When the P_Si defect in monoclinic Cu2S3SiTeZn in #8 is calculated with r²SCAN with HSE06 band edges, the E_ZPL (electron capture, initial charge +1) is 0.96 eV, the Franck-Condon shift d_FC for capture of an electron by a center of charge +1 is 0.46 eV, the mean phonon energy ħω for electron capture at q = +1 is 30 meV, the lower limit of the Huang-Rhys parameter for electron capture at q = +1 is 15.4, the classical barrier for electron capture by multiphonon emission at a center of charge +1 is 0.14 eV and the emission peak energy for radiative electron capture in charge state +1 is 0.51 eV.
When P on Si's site next to interstitial H in Si2N2O in Cmc21 is calculated with HSE06 (remark: P_Si–H_i(+2) is lower with its parts further apart), the pair binding energy for E_F at the VBM (isolated defects minus complex) is -0.97 eV.
When a statistically disordered mixed crystal of InGaSe (In fraction 0.896) in #194 is calculated with r²SCAN+rVV10, the volume is 29.0 Å^3/atom.
When the (100) tetragonal Al4BaO12Sb2 surface in #87 (3 O termination above Al4Sb2O6, from the bulk band edges) is calculated with HSE06, the EA is 3.34 eV.
When an isolated Ga solute atom in cubic CHf2 in #227 is calculated with r²SCAN (remark: it replaces C), the dissolution enthalpy under solute-saturated conditions is 3.44 eV and the change in volume on solute incorporation is 13.8 Å³ per solute atom.
We ran r²SCAN with HSE06 band edges on F on O's site in NaGaO2 in Pna21 (site 4a at 0.04 0.59 0.36) and found that its number of unpaired electrons (q = +1) is 0.00, its number of unpaired electrons (q = 0) is 1 and its number of unpaired electrons (q = -1) is 0.00.
We ran r²SCAN on the (101) tetragonal CoTa2 surface in #140 (Ta termination above Co) and found that its direction-averaged surface stress (tensile positive) is 2.6 N/m.
We ran HSE06 on the (10-2) monoclinic ordered Sr0.5Ca0.5O2 surface in #5 (O termination above O and SrCa, from the bulk band edges) and found that its EA is 0.59 eV.
When the (001) surface of BaRh2Si9 in C2/c (ending in Si over 2 Si, from the bulk band edges) is calculated with HSE06, the ionization potential is 4.60 eV.
When the (110) tetragonal Mg2MoN4Zn surface in #121 (half a plane of Mg termination above N) is calculated with r²SCAN, the surface energy per unit area is 1.51 J/m².
We ran r²SCAN on the (10-1) alpha-O9P2Zr2 surface in #12 (ZrO3 termination above O) and found that its out-of-plane displacement of outer zirconium atoms (positive away from the slab centre) is -0.38 angstrom.
When the neutral V_Si defect in rhombohedral Ca14Si19 in #167 (12c site (0, 0, 0.15), under Si-rich conditions) is calculated with r²SCAN, the unrelaxed defect formation energy is 1.45 eV.